We ran Hartree-Fock on Li2CuSbS4 in Pc (+1% biaxial strain in the (001) plane) and found that its E_onset (α = 10 μm⁻¹) is 9.118 eV, its spectral reflectance at 589 nm is 8.482 %, its RI at 589 nm is 1.822, its extinction coefficient at 589 nm is 0.000, its RI at 193 nm is 1.997 and its extinction coefficient at 193 nm is 0.000.
We ran DFT (PBEsol) on Cd3HgS4 in Amm2 and found that its E_onset (α = 10 μm⁻¹) is 2.289 eV, its spectral reflectance at 589 nm is 22.55 %, its RI at 589 nm is 2.751, its extinction coefficient at 589 nm is 0.369, its RI at 193 nm is 2.361 and its extinction coefficient at 193 nm is 1.564.
When chalcopyrite AgGaS2 in I-42d (+3.6% biaxial strain in the (100) plane) is calculated with WC, the E_onset (α = 10 μm⁻¹) is 2.317 eV, the spectral reflectance at 589 nm is 26.76 %, the RI at 589 nm is 3.103, the extinction coefficient at 589 nm is 0.336, the RI at 193 nm is 2.232 and the extinction coefficient at 193 nm is 1.895. As measured, unstrained AgGaS2 (chalcopyrite, I-42d) has a refractive index of 2.4 (mid-infrared).
We ran r2SCAN+D3(BJ) on Br3Cl3Ti2 in Amm2 ((010)-plane biaxial strain: +3%) and found that its E_onset (α = 10 μm⁻¹) is 1.294 eV, its spectral reflectance at 589 nm is 12.31 %, its RI at 589 nm is 2.028, its RI at 193 nm is 1.522 and its extinction coefficient at 193 nm is 1.018.
We ran M08-HX on Al2As3In4Sb3 in P-4m2 ((001)-plane biaxial strain: +2.4%) and found that its E_onset (α = 10 μm⁻¹) is 3.197 eV, its spectral reflectance at 589 nm is 24.52 %, its RI at 193 nm is 3.271 and its extinction coefficient at 193 nm is 3.169.
When Cl4CsK2Tl in P2/m ((010)-plane biaxial strain: +1%) is calculated with DFT (PBEsol), the E_onset (α = 10 μm⁻¹) is 4.455 eV, the spectral reflectance at 589 nm is 8.782 %, the RI at 589 nm is 1.842, the extinction coefficient at 589 nm is 0.000, the RI at 193 nm is 1.614 and the extinction coefficient at 193 nm is 0.709.
When NaLiRaSnS4 in I-4 is calculated with DFT (PBEsol), the E_onset (α = 10 μm⁻¹) is 3.052 eV, the spectral reflectance at 589 nm is 19.57 %, the RI at 589 nm is 2.587, the extinction coefficient at 589 nm is 0.000, the RI at 193 nm is 2.090 and the extinction coefficient at 193 nm is 1.794.
When NaO8ScW2 in P-3m1 is calculated with HSE06 hybrid DFT, the E_onset (α = 10 μm⁻¹) is 6.110 eV, the spectral reflectance at 589 nm is 8.277 %, the RI at 589 nm is 1.808, the extinction coefficient at 589 nm is 0.000 and the RI at 193 nm is 2.657.